Calculated properties

| Crystal | Symmetry | System | experimental value | Method | Work function [eV] |
|---|---|---|---|---|---|
| tetragonal magnesium nickel rhodium boride (Mg2NiRh5B2) | P4/mbm | (3 1 1) surface | - | r²SCAN | 4.41 |
| MnP-type PtGe | Pnma | (101) surface | - | GGA-PBEsol | 4.95 |
| tetragonal Ni5Pt7 intermetallic | P4/mmm | (1 1 3) surface | - | r²SCAN | 5.12 |
| V3W2C3 | I4/mmm | (112) surface | - | GGA-PBEsol | 4.15 |
| tetragonal niobium chromium carbide (Nb4CrC4) | I4/m | (0 0 1) surface, NSP calculation | - | GGA-PBEsol | 3.98 |
| hexagonal cobalt beryllium germanide (Co2BeGe) | P-6m2 | (11-23) surface | - | r²SCAN | 4.56 |
| Nb3V2Mn7 | P4/mmm | (102) surface | - | r²SCAN | 3.84 |
| cubic tantalum silicide (Ta4Si3) | I-43d | (1 1 0) surface | - | r²SCAN | 3.80 |
| trigonal niobium chromium carbide (NbCr2C2) | P-3m1 | (01-12) surface | - | r²SCAN | 4.11 |
| RhIrAl2 | P4/mmm | (103) surface | - | r²SCAN | 4.54 |
| rhombohedral Zr2Re3Zn intermetallic | R-3m | (01-15) surface | - | r²SCAN | 4.27 |
| BaB6 | Pm-3m | (211) surface | BaB6 (Pm-3m): work function 3.45 eV (thermionic emission) | r²SCAN | 3.41 |